Computed values

amorphous InGaZnO4, Zn atom (neighbours O at 1.96, 2.01, 2.04 and 2.21 Å; H at 1.66 Å; nearest metal Ga at 2.91 Å; 1.66 Å from the defect) at interstitial H (charge 0; as H on metal; nearest metals Zn at 1.7 Å, Ga at 2.4 Å, In at 2.7 Å, Zn at 2.8 Å and Ga at 2.9 Å) / LAK on r2SCAN geometries (remark: a learned potential made the glass; the structure isn't a minimum in HSE06; this form is never the stable one in HSE06) / integrated s spin density within the atom's PAW sphere 0.003 electrons / np↑ − np↓ within the atomic PAW sphere 0.013 electrons / d-orbital spin population in the atom's PAW sphere 0.088 electrons
SiH3(NMe2) adsorbed on bare β-Mo2N(001), coverage 0.69 per nm², intact / r2SCAN+rVV10 (remark: this method missed its lab check; partly dissociated, with a bond stretched by over 18%; the surface is metastable, as it has a lower form; at best metastable, as a reacted form is lower in r2SCAN+rVV10) / Ead (negative values indicate attraction to the surface) -3.52 eV
a-In–Ga–Zn–O with cation ratio In:Ga:Zn = 1:3:6, Zn atom (neighbours O at 1.97, 2.00, 2.03 and 2.08 Å; nearest metal Ga at 3.02 Å; 4.73 Å from the defect) at an O vacancy (charge +1; the missing O was bonded to 1 Ga and 3 Zn; nearest metals Zn at 1.7 Å, Zn at 1.9 Å, Zn at 2.2 Å, Zn at 2.9 Å and Ga at 2.9 Å) / LAK on r2SCAN geometries (remark: not checked against measurements; a learned potential made the glass; the isotropic part lacks core polarization; this form is never the stable one in HSE06) / a_iso(⁶⁷Zn) 9.3 MHz / principal ⁶⁷Zn hyperfine coupling constant of smallest magnitude 8.9 MHz / principal ⁶⁷Zn hyperfine coupling constant of intermediate magnitude 9.0 MHz / largest-magnitude principal value of the ⁶⁷Zn hyperfine tensor 9.8 MHz
SiCH3 adsorption on Ru/Si-terminated CsCl-type RuSi(110) / rev-vdW-DF2 (remark: this method missed its lab check) / ΔEf (vs. CH4(g), SiH4(g), H2(g)) -0.45 eV
single In atom adsorbed on W(110), unreacted with the surface / DFT-PBEsol (remark: the same calculation in r2SCAN+rVV10 missed its lab check) / −E_ads, relative to the free atom (positive for stable adsorption) 3.31 eV
Ta + Cl dissociation channel of the isolated TaCl molecule / r2SCAN-D4//ωB97X-D3(BJ) (remark: not checked against measurements; a ground state's spin is unsure; an atom's spin-orbit lowering may be too small) / bond dissociation energy at 0 K 4.44 eV
AlSb, magnesium dopant on an aluminum site (Mg_Al), charge -1 / hybrid DFT (HSE06) / Mg self-force constant (same in all directions) 6.0 eV/Å²
MoCl5 on clean C54-TiSi2(001), coverage 0.64 per nm², intact / rev-vdW-DF2 (remark: not checked against measurements; the thin slab distorts; the surface is metastable, as it has a lower form; at best metastable, as a reacted form is lower in r2SCAN+rVV10) / Ead (negative values indicate attraction to the surface) -7.06 eV
adsorbate-free In2O3(111) (bixbyite), ligand transfer O* + BBr3 → O-BBr2* + Br*, which hands Br to a top In atom (originally bonded to 5 O), 1.78 nm² cell / transition-state theory on rev-vdW-DF2//r2SCAN+rVV10 (remark: not checked against measurements; a higher saddle may lie on the way; the barrier may be largely the molecule's release from another site; the ligand ends on another atom; the saddle covers only a later part of the step) / log10(k/s⁻¹) from the adsorbed state at 150 °C 2.5 / log10(k/s⁻¹) from the adsorbed state at 250 °C 4.6 / log10(k/s⁻¹) from the adsorbed state at 350 °C 6.0
CdCl2-type CoCl2 (R-3m) / rev-vdW-DF2 (remark: open d shells are described poorly without a U) / shortest Cl-Cl interatomic distance 3.354 Å / minimum Cl-Co distance 2.424 Å
acetic acid adsorbed on Si(100)-(2×1), with one Cl on each dimer atom, coverage 0.85 per nm², intact / RPA@PBEsol//r2SCAN+rVV10 (remark: not checked against measurements) / Ead (negative values indicate attraction to the surface) -0.18 eV
cubic TiC (Fm-3m), random distribution of Cl on the C sublattice, 12.0 per 100 lattice sites, or 24% of the C sites / DFT-PBEsol / typical Cl–Cl nearest-neighbor distance 2.97 Å / typical interatomic distance from chlorine to the closest carbon atom 3.09 Å / typical interatomic distance from chlorine to the closest titanium atom 2.33 Å / typical C–C nearest-neighbor distance 3.08 Å / typical interatomic distance from carbon to the closest titanium atom 2.04 Å / typical Ti–Ti nearest-neighbor distance 2.86 Å